First-principles data

With GAM, we obtain for the neutral V_Cd defect (site 1 of 4) in Cd4Zn3S6Se in R3m (42 atoms/cell) (remark: doubtful: the moment doesn't fit the electron count, so bands are partly filled on this k-mesh) a total spin magnetic moment of the cell of 1.497 μ_B and a largest atomic spin magnetic moment of 0.240 μ_B.
With r2SCAN meta-GGA, we obtain for a neutral Hf vacancy in HfZr2CrN4 in I-4m2 (32-atom cell) (remark: doubtful) a total spin magnetic moment of the cell of 12.13 μ_B.